First-principles data

Task: estimate the AM05 result for the (10-11) face of Ti2Au2C (space group R-3m) (7.9 Å thick film) (remark: doubtful).
Answer: D(E) averaged from about 0.2 eV below to about 0.2 eV above E_F 0.682 states/eV per atom

Task: estimate the r²SCAN result for the (10-11) surface of Y4Ir2Pd (space group R-3m) (12.3 Å film).
Answer: D(E) averaged from about 0.2 eV below to about 0.2 eV above E_F 0.682 states/eV per atom

Q: What does MS0 give for LaSc2NO2 (space group P-3m1)?
A: The D(E) averaged from about 0.2 eV below to about 0.2 eV above E_F is 0.161 states/eV per atom.

Task: estimate the HSE result for Y2ZrSb3 (space group I4/mmm).
Answer: D(E) averaged from about 0.2 eV below to about 0.2 eV above E_F 0.308 states/eV per atom

Task: estimate the GGA-PBEsol result for the (110) face of TaRu3Al2 (space group P4/mmm) (6.5 Å thick film) (remark: doubtful).
Answer: D(E) averaged from about 0.2 eV below to about 0.2 eV above E_F 0.994 states/eV per atom

Q: What does SOGGA give for the (110) surface of Ti2NbPd (space group P4/mmm) (11.2 Å film)?
A: The D(E) averaged from about 0.2 eV below to about 0.2 eV above E_F is 1.329 states/eV per atom.

Q: What does MS1 give for Sc5ZrIn4 (space group P4/mmm)?
A: The D(E) averaged from about 0.2 eV below to about 0.2 eV above E_F is 0.759 states/eV per atom.

Task: estimate the DFT-LDA result for the (001) face of rock-salt USb (9.1 Å thick film).
Answer: D(E) averaged from about 0.2 eV below to about 0.2 eV above E_F 4.522 states/eV per atom, near-E_F spin polarization 88.50 % and largest single-site spin moment (m_max) 2.275 Bohr magnetons

Q: What does r²SCAN give for the (10-10) face of AuAg5 (space group P-62m) (8.6 Å thick film)?
A: The D(E) averaged from about 0.2 eV below to about 0.2 eV above E_F is 0.342 states/eV per atom.

Q: What does HSE give for the (100) face of Ni5Zn2As (space group I4/mmm) (9.0 Å thick film)?
A: The D(E) averaged from about 0.2 eV below to about 0.2 eV above E_F is 0.414 states/eV per atom.

Task: estimate the SCAN+rVV10 result for the (100) surface of HfGeS (space group P4/nmm) (9.0 Å film).
Answer: D(E) averaged from about 0.2 eV below to about 0.2 eV above E_F 0.299 states/eV per atom

Task: estimate the AM05 result for the (11-20) face of rhombohedral LaNiO3 (8.1 Å thick film).
Answer: D(E) averaged from about 0.2 eV below to about 0.2 eV above E_F 0.615 states/eV per atom, near-E_F spin polarization -28.91 % and largest single-site spin moment (m_max) 0.548 Bohr magnetons